crystal & symmetry & system & theory & remark & result \\
\hline
palladium lead telluride Pd3Pb2Te2 & Pmmn & r²SCAN meta-GGA geometry, axes labelled b, c, a from longest to shortest & r2SCAN with spin–orbit coupling + Boltzmann transport with a constant relaxation time & the same calculation in r2SCAN missed its lab check on Hall coefficients for a constant mean free path & ordinary weak-field Hall coefficient at 295 K (negative if electron-like) (field along a) 2.54 ×10⁻¹⁰ m³/C; ordinary weak-field Hall coefficient at 295 K (negative if electron-like) (field along b) -6.70 ×10⁻¹⁰ m³/C; ordinary weak-field Hall coefficient at 295 K (negative if electron-like) (field along c) -4.53 ×10⁻¹⁰ m³/C; ordinary weak-field Hall coefficient at 295 K (negative if electron-like) (averaged over directions) -2.90 ×10⁻¹⁰ m³/C \\
C15 Laves phase BaPd2 & Fd-3m & relaxed using the r2SCAN functional & HSE06 + Boltzmann transport with a constant mean free path & the same calculation in r2SCAN missed its lab check; the mean Hall coefficient's sign depends on the scattering that is assumed & ordinary weak-field Hall coefficient at 295 K (negative if electron-like) -36.9 ×10⁻¹⁰ m³/C \\
Lu-Ru compound LuRu & Pm-3m & - & RPBE + Boltzmann transport with electron-phonon scattering & the same calculation in r2SCAN missed its lab check on Hall coefficients for a constant mean free path & ordinary weak-field Hall coefficient at 295 K (negative if electron-like) 1.12 ×10⁻¹⁰ m³/C; phonon-limited Hall mobility at 295 K 12 cm²/(V s) \\
palladium gallium arsenide Pd5GaAs & P4/mmm & relaxed using the r2SCAN functional & LAK + Boltzmann transport with a constant mean free path & the same calculation in r2SCAN missed its lab check & ordinary weak-field Hall coefficient at 295 K (negative if electron-like) (field along a) 3.91 ×10⁻¹⁰ m³/C; ordinary weak-field Hall coefficient at 295 K (negative if electron-like) (field along c) 1.46 ×10⁻¹⁰ m³/C; ordinary weak-field Hall coefficient at 295 K (negative if electron-like) (averaged over directions) 3.09 ×10⁻¹⁰ m³/C \\